Calculated properties

Compound	Symmetry	System	Method	Lattice constant a [Å]	Lattice constant b [Å]	Lattice constant c [Å]	Mean distance from the doped site to its 6 nearest neighbours [Å]	Change in volume per atom [%]
Hf7TiC6N2	Cm, No. 8	B dopant on a N site (B_N) (site 2 of 2), 1 out of 4	r2SCAN	21.29	3.254	5.634	2.327	0.980